Simulation summary

- the gas-phase reaction MoCl2(OH)3 → MoCl(OH)3 + Cl: a collision-limit estimate on PBE0-D3(BJ) (remark: not checked against measurements) log10 k∞ (s⁻¹), upper bound, 200 °C -12.2, log10 k∞ (s⁻¹), upper bound, 300 °C -7.2, log10 k∞ (s⁻¹), upper bound, 400 °C -3.7
- gas-phase reaction Ti(OEt)4 → Ti(OEt)3 + OEt: a collision-limit estimate on PBE0-D3(BJ) (remark: not checked against measurements) log10 k∞ (s⁻¹), upper bound, 200 °C -20.3, log10 k∞ (s⁻¹), upper bound, 300 °C -13.0, log10 k∞ (s⁻¹), upper bound, 400 °C -7.9
- gas-phase reaction ZnClBr → ZnBr + Cl: a collision-limit estimate on r2SCAN-D4//PBE0-D3(BJ) (remark: not checked against measurements) log10 k∞ (s⁻¹), upper bound, 200 °C -29.9, log10 k∞ (s⁻¹), upper bound, 300 °C -21.8, log10 k∞ (s⁻¹), upper bound, 400 °C -16.0
- gas-phase reaction PBr → P + Br: a collision-limit estimate on r2SCAN-D4//PBE0-D3(BJ) (remark: not checked against measurements) log10 k∞ (s⁻¹), upper bound, 200 °C -17.0, log10 k∞ (s⁻¹), upper bound, 300 °C -11.5, log10 k∞ (s⁻¹), upper bound, 400 °C -7.6
- gas-phase reaction BiCl2(NEt2) → BiCl2 + NEt2: a collision-limit estimate on ωB97M(2)//PBE0-D3(BJ) (remark: not checked against measurements) log10 k∞ (s⁻¹), upper bound, 200 °C -2.0, log10 k∞ (s⁻¹), upper bound, 300 °C 1.8, log10 k∞ (s⁻¹), upper bound, 400 °C 4.4
- gas-phase reaction Si(NMe2)3(OAc) → Si(NMe2)3 + OAc: a collision-limit estimate on r2SCAN-D4//PBE0-D3(BJ) (remark: not checked against measurements) log10 k∞ (s⁻¹), upper bound, 200 °C -31.1, log10 k∞ (s⁻¹), upper bound, 300 °C -22.1, log10 k∞ (s⁻¹), upper bound, 400 °C -15.7
- gas-phase reaction Ta(NtBu)(NEtMe)3 → Ta(NtBu)(NEtMe)2 + NEtMe: a collision-limit estimate on PBE0-D3(BJ) (remark: not checked against measurements) log10 k∞ (s⁻¹), upper bound, 200 °C -19.7, log10 k∞ (s⁻¹), upper bound, 300 °C -12.6, log10 k∞ (s⁻¹), upper bound, 400 °C -7.6
- the gas-phase reaction Hf(nPr)4 → Hf(nPr)3 + nPr: a collision-limit estimate on r2SCAN-D4//PBE0-D3(BJ) (remark: not checked against measurements) log10 k∞ (s⁻¹), upper bound, 200 °C -12.1, log10 k∞ (s⁻¹), upper bound, 300 °C -6.4, log10 k∞ (s⁻¹), upper bound, 400 °C -2.4
- gas-phase reaction GaMe2Cl → GaMeCl + Me: a collision-limit estimate on ωB97M(2)//PBE0-D3(BJ) (remark: not checked against measurements) log10 k∞ (s⁻¹), upper bound, 200 °C -16.9, log10 k∞ (s⁻¹), upper bound, 300 °C -10.7, log10 k∞ (s⁻¹), upper bound, 400 °C -6.4
- gas-phase reaction TiBr → Ti + Br: a collision-limit estimate on PBE0-D3(BJ) (remark: not checked against measurements; a ground state's spin is unsure) log10 k∞ (s⁻¹), upper bound, 200 °C -29.1, log10 k∞ (s⁻¹), upper bound, 300 °C -21.5, log10 k∞ (s⁻¹), upper bound, 400 °C -16.1
- gas-phase reaction Co(MeCp)(C2H4)2 → Co(C2H4)2 + MeCp: a collision-limit estimate on ωB97M(2)//PBE0-D3(BJ) (remark: not checked against measurements; far from the other functionals) log10 k∞ (s⁻¹), upper bound, 200 °C -23.9, log10 k∞ (s⁻¹), upper bound, 300 °C -16.0, log10 k∞ (s⁻¹), upper bound, 400 °C -10.5
- the gas-phase reaction SBr → S + Br: a collision-limit estimate on ωB97M-V//PBE0-D3(BJ) (remark: not checked against measurements) log10 k∞ (s⁻¹), upper bound, 200 °C -11.6, log10 k∞ (s⁻¹), upper bound, 300 °C -7.0, log10 k∞ (s⁻¹), upper bound, 400 °C -3.7
- gas-phase reaction SnBr3 → SnBr2 + Br: a collision-limit estimate on ωB97M-V//PBE0-D3(BJ) (remark: not checked against measurements) log10 k∞ (s⁻¹), upper bound, 200 °C 1.5, log10 k∞ (s⁻¹), upper bound, 300 °C 4.1, log10 k∞ (s⁻¹), upper bound, 400 °C 6.0
- gas-phase reaction ZnEt → Zn + Et: a collision-limit estimate on ωB97M-V//PBE0-D3(BJ) (remark: not checked against measurements) log10 k∞ (s⁻¹), upper bound, 200 °C 11.1, log10 k∞ (s⁻¹), upper bound, 300 °C 11.9, log10 k∞ (s⁻¹), upper bound, 400 °C 12.5
- the gas-phase reaction MoBr5 → MoBr4 + Br: a collision-limit estimate on ωB97M(2)//PBE0-D3(BJ) (remark: not checked against measurements) log10 k∞ (s⁻¹), upper bound, 200 °C 1.3, log10 k∞ (s⁻¹), upper bound, 300 °C 3.8, log10 k∞ (s⁻¹), upper bound, 400 °C 5.5
- gas-phase reaction SiH3(NC4H8) → SiH3 + NC4H8, NC4H8: pyrrolidino: a collision-limit estimate on r2SCAN-D4//PBE0-D3(BJ) (remark: not checked against measurements) log10 k∞ (s⁻¹), upper bound, 200 °C -18.0, log10 k∞ (s⁻¹), upper bound, 300 °C -11.5, log10 k∞ (s⁻¹), upper bound, 400 °C -7.0